Calculated properties

crystal, symmetry, system, theory, strain-induced change in total energy [meV/atom], shear stress [GPa]
ZrGeTe4, Cmc21, +2.25% shear strain between [100] and [001], PBE+D3(BJ), 0.915, 0.465